DFT-r2SCAN run on L12 Pd3Fe (Pm-3m) finished: magnetic moment = 1.1 μB per atom; vs observed: saturation moment per atom 1 μB (Cu3Au type, approximate value)
DFT-PBE run on BaSrTiRuO6 (P4mm), -0.75% biaxial strain in the (110) plane (remark: doubtful) finished: magnetic moment = 0.0 μB per atom
revPBE run on Cd4MnSe5 (R3m), at 2 GPa finished: magnetic moment = 0.5 μB per atom
DFT-PBE run on CoZnTe2 (P3m1), -0.75% biaxial strain in the (11-20) plane finished: magnetic moment = 0.5 μB per atom
rSCAN run on LiCrPBr (P3m1) finished: magnetic moment = 0.8 μB per atom
DFT-PBEsol run on CaCu5-type LaCo5, +2% biaxial strain in the (0001) plane finished: magnetic moment = 1.2 μB per atom; vs observed: unstrained LaCo5 (P6/mmm): saturation moment per atom 1.21 μB
DFT (LDA) run on copper(II) chloride (CuCl2) (Pnnm), -3% biaxial strain in the (010) plane, other dimensions held finished: magnetic moment = 0.0 μB per atom
DFT-PBE run on CdCrF4 (I4/mcm) finished: magnetic moment = 0.7 μB per atom
DFT-PBE run on Cu3Zn2O5 (R-3m) finished: magnetic moment = 0.0 μB per atom
DFT-r2SCAN run on CsCrMo2O8 (P-3m1) finished: magnetic moment = 0.2 μB per atom
PW91 run on D019 WCo3 (P63/mmc) finished: magnetic moment = 0.2 μB per atom
PBE+U run on Ba2MnFeF8 (P21/m) finished: magnetic moment = 0.1 μB per atom